Calculated properties

## C9H4Ag2N2O3 (C2/c)
HSE06 results
calculated band gap: 2.51 eV

## Li5BrO6 (C2/m)
r2SCAN shifted to the HSE06 gap results
refractive index at 589 nm in a direction 5° from the a axis: 1.87
refractive index at 589 nm for light polarized along b: 1.88
refractive index at 589 nm nearly normal to the ab plane: 1.89

## CsRbIn2Br8 (I-4)
r2SCAN+rVV10 results
hole effective mass m_h* in the (001) plane: 3.4 m_0
c-axis hole mass m_h,c: 40 m_0

## LaAu3Al2 (Cmmm)
r2SCAN results
Al quadrupolar coupling magnitude: 2.89 MHz
Al NQR frequency ν_NQR (highest line): 0.836 MHz

## rutile-like Co(dca)2
r2SCAN results
effective mass of electrons: 2.60 m_0

## CrSnTe3 (P2_1/m)
r2SCAN+rVV10 results
formation energy per atom: -0.32 eV per atom

## Pb2As3O6Cl (Pnma)
r2SCAN shifted to the HSE06 gap+SOC results
static refractive index n(0): 2.09
electronic contribution to the dielectric constant: 4.37
refractive index at 589 nm: 2.16
Δn (long-wavelength limit): 0.027
birefringence at 589 nm: 0.026
Abbe number (ν_d): 23

## Ba2IrAu (P21/m)
r2SCAN results
N(E_F) including spin-orbit coupling: 0.73 per eV per atom